Calculated properties

crystal & case & method & remark & core-level Fe 2p3/2 binding energy (from the vacuum level of the adsorbate-free surface, calibrated to one measured line) [eV] \\
\hline
α-cristobalite SiO$_{2}$(101) slab with single (Q3) silanols at a coverage of 4.9 nm⁻² & Fe atom (in CHFeO2; bonded to 2 O, and to 2 O of the surface) of the adsorbed product of the step O-Fe(C5H5)* + HCOOH → O-Fe(O2CH)* + CpH (earlier: FeCp2 binds at O-H and loses Cp as CpH), adsorbed at an areal density of 0.61/nm² & r2SCAN ΔSCF on r2SCAN+rVV10 geometries & its lab check passed, but had no case like this; its calibration, in a metal, may not carry over; the product may have lower forms; less sure, as electrons probably drifted into a level that the hole pulls down; about the mean of a spin-split line; functionals disagree widely; less sure for a transition metal in a compound & 715.91 \\